Calculated properties

| Compound | Space group | Case | Method | Remark | Substitution energy [eV] |
|---|---|---|---|---|---|
| RhNiCu2Al4 | C2 | Fe substituting for Ni, 1 in 4 | r2SCAN+rVV10 | - | 0.80 |
| V$_{3}$W$_{5}$ | Im-3m | Mo$_\text{W}$ (next to 8 W), on 1 of 20 sublattice sites | PET-OMat-S (machine-learned potential) | - | -0.03 |
| Ge2N2O | Cmc21 | Br substituting for N, 1 in 16 | DFT (r2SCAN) | - | 4.20 |
| PtS$_{8}$Se$_{2}$Sn$_{4}$ | P3m1 | As$_\text{Se}$ (next to 3 Pt), on 1 of 6 sublattice sites | PET-MAD-S 1.6+D3(BJ) (machine-learned potential) | - | 0.52 |
| NaCl-type SSc | - | C$_\text{S}$, on 1 of 16 sublattice sites | hybrid DFT (HSE06) | - | 1.61 |
| Ca$_{3}$Ge$_{4}$Mg$_{4}$ | C2/m | Zn$_\text{Ge}$ (6-fold site), on 1 of 12 sublattice sites | hybrid DFT (HSE06) | - | 1.46 |
| GaGe$_{3}$Te$_{4}$Y$_{8}$ | R-3m | As$_\text{Ge}$, on 1 of 6 sublattice sites | MACE-MPA-0 (machine-learned potential) | - | -1.50 |
| AgGa$_{2}$Sc$_{2}$ | C2/m | Ti$_\text{Sc}$ (next to 4 Ag and 6 Ga), on 1 of 12 sublattice sites | DFT (r2SCAN) | - | 0.98 |
| Al$_{3}$IrTi$_{2}$ | P6$_{3}$/mmc | Ru$_\text{Ir}$, on 1 of 6 sublattice sites | DFT-PBEsol | - | 0.86 |
| MnFeRh4Al2 | P4/mmm | Co substituting for Mn, 1 in 4 | DFT-PBEsol | - | 0.81 |
| ordered Cd$_{0.25}$Hg$_{0.75}$S$_{0.25}$Te$_{0.75}$ | Amm2 | Cl$_\text{S}$, on 1 of 4 sublattice sites | SOGGA11 | - | -0.75 |
| S$_{2}$Te$_{4}$Zr$_{3}$ | P3m1 | Bi$_\text{Zr}$ (site 2 of 3), on 1 of 12 sublattice sites | rev-vdW-DF2 | doubtful: it includes the strain energy of another functional's geometry | 3.68 |